| Formula | Space group | System | Theory | Remark | Result |
|---|---|---|---|---|---|
| cesium rubidium sodium arsenide CsRb2Na3As2 | #166 | - | r2SCAN | - | electron effective mass 0.14 electron masses |
| Cl4 La4 S1 Se3 | #6 | +2.4% biaxial strain in the (001) plane | M08-HX | - | computed band gap 4.36 eV |
| intermetallic MoRu4Co | #146 | - | BEEF-vdW | - | volume 13.7 Å³ per atom |
| Cd5 S2 Se2 Te1 | #160 | - | PBEsol | - | elastic constant C44 12.88 GPa; Poisson's ratio (Hill average) 0.367; longitudinal speed of sound in a polycrystal 3.638 km/s; transverse speed of sound in a polycrystal 1.666 km/s; elastic Debye temperature 184.5 K |
| rubidium calcium fluoride Rb2CaF4 | #139 | - | r2SCAN+D3(BJ) | - | static dielectric constant 11.0 |
| intermetallic BaLaNi2Bi2 | #164 | - | PBEsol | without LO-TO splitting | highest zone-center phonon 189 cm⁻¹ |
| C2 Ge1 Si7 | #160 | -3% biaxial strain in the (0001) plane, other dimensions held | HSE06 | - | density of states within about 0.2 eV of the Fermi level 0.080 states/eV per atom; energy relative to the unstrained cell 24.85 meV/atom; mean in-plane stress, positive in tension -8.354 GPa |
| intermetallic MgAl5 | #189 | on the lattice of MgGa5 | HSE06 | doubtful | density of states within about 0.2 eV of the Fermi level 0.371 states/eV per atom |
| intermetallic HfCu4Pt | #216 | - | SevenNet-l3i5 (machine-learned potential) | - | longitudinal speed of sound in a polycrystal 4.060 km/s; transverse speed of sound in a polycrystal 1.783 km/s; elastic Debye temperature 250.9 K |
| C1 Si7 | #38 | +1.12% shear strain between [100] and [001] | Tersoff (force field) | - | lowest optical phonon at the zone centre (negative if imaginary) 180.8 cm⁻¹ |
| epsilon-indium sulfide | - | +3% shear strain between [0001] and [1-100] | r2SCAN | - | lowest optical phonon at the zone centre (negative if imaginary) 64.12 cm⁻¹ |
| intermetallic Ta3Ru | #223 | - | HSE06 | doubtful: it includes the strain energy of another functional's geometry | formation energy -0.35 eV per atom |
| Ca1 Se1 Sr1 Te1 | #160 | - | r2SCAN | - | formation energy -2.14 eV per atom |
| barium copper oxide Ba2CuO3 | #71 | -1.5% biaxial strain in the (001) plane | r2SCAN | without LO-TO splitting | highest zone-center phonon 445 cm⁻¹ |
| CsRbCa2As2 | P4mm | - | r2SCAN | - | electron effective mass 0.25 electron masses |
| Ba4Ga3Si5 | P3m1 | - | r2SCAN | - | density of states within about 0.4 eV of the Fermi level 0.384 states/eV per atom; highest zone-centre vibration of the computed cell 389.7 cm⁻¹; energy of mixing from BaSi2 and BaGa2 in the P-3m1 structure -41.44 meV/atom |
| zirconium vanadium iodide ZrVI6 | #162 | at 4 GPa | mBEEF | not the ground state | largest spin moment on one atom 2.542 μB |
| intermetallic Ag2Rh5 | #139 | - | optB88-vdW | - | density of states within about 0.2 eV of the Fermi level 1.185 states/eV per atom |
| intermetallic MgHfNi2 | #225 | - | SOGGA | without LO-TO splitting | highest zone-center phonon 312 cm⁻¹ |
| Br2 Cl1 In1 Mg1 | #123 | +3% uniaxial strain along [110], other dimensions held | LDA (VWN) | - | computed band gap 2.68 eV |
| InAl2N3 | P3m1 | at 1.5 GPa | DSH | - | computed smallest direct gap 2.709 eV |
| magnesium hexafluorosilicate (MgSiF6) | #225 | - | r2SCAN | - | formation energy -3.60 eV per atom |
| strontium palladium bismuth oxide SrPdBi2O6 | #146 | - | SevenNet-l3i5 (machine-learned potential) | doubtful: the cell is unstable against strain in DFT | shear modulus (Hill average) 19.33 GPa; Young's modulus (Hill average) 54.50 GPa; elastic constant C11 141.8 GPa; elastic constant C12 116.1 GPa; elastic constant C13 78.87 GPa; elastic constant C33 106.7 GPa |
| C2 Mo1 Si1 Ti2 | #187 | - | LDA | - | formation energy -0.72 eV per atom |